First-principles data

Mn<sub>P</sub><sup>×</sup> in MoMnP<sub>2</sub> [P6<sub>3</sub>/mmc, #194] (32-atom host supercell) was studied in r2SCAN, where its average DOS within approximately ±0.4 eV of the Fermi level equals 0.504 states/eV per atom and its spin polarisation in the vicinity of the Fermi level equals -24.26 %.

Within PBEsol, V<sub>Se</sub><sup>×</sup> (site 1 of 3) in Zn<sub>2</sub>SSe [Cm, #8] (36-atom host supercell) is found to have a computed width of the largest electronic gap close to E<sub>F</sub> of 1.456 eV and a computed HOMO-LUMO energy gap ΔE<sub>HL</sub> of 1.456 eV.

A (001) film of SrNi2In2 (about 10 Å thick (on the ordered crystal's own axes), with Tl for the outermost In) was studied in mBEEF, where its E<sub>vac</sub> − E<sub>F</sub> equals 4.14 eV.

CdMgS<sub>2</sub> [P-4m2, #115] was studied in PBEsol+D3(BJ), where its average volume per atom equals 23.4 Å³ per atom.